Calculated properties

1. aluminium nitride, complex of a calcium substitutional on aluminum and a titanium substitutional on aluminum, charge +1, spin 1/2, about C1 symmetry, nucleus: Al with 4 N at 1.85 to 1.90 Å, 1.9 Å from the atom with the most spin, the lower in isotropic coupling's size of 2 such: r2SCAN on HSE06 geometries quadrupole coupling eQVzz/h of ²⁷Al 5.40 MHz, net spin on the atom (in its Voronoi cell) -0.006 electrons
2. α-aluminium oxide [R-3c], complex of a calcium substitutional on aluminum and a zinc substitutional on aluminum, charge -1, spin 1/2, about C1 symmetry, nucleus: Al with 6 O at 1.82 to 1.97 Å, 1.97 Å from the atom with the most spin: DD-PBE0 on HSE06 geometries quadrupole coupling eQVzz/h of ²⁷Al 3.54 MHz, net spin on the atom (in its Voronoi cell) -0.009 electrons